According to r2SCAN, cubic AuCo<sub>3</sub>N (Pm-3m) has a magnetization of 1.06 T and a P(E<sub>F</sub>) of -54 %.
According to r2SCAN+rVV10, monoclinic ULaK<sub>2</sub>S<sub>4</sub> (P2/m) has a magnetization of 0.16 T.